[PBEsol] MgMoF5 (C2/c), Ca substituting for Mg, 1 in 4 (remark: not the ground state): calculated width of the largest electronic gap close to EF = 0.953 eV, calculated electronic gap between occupied and empty levels = 0.953 eV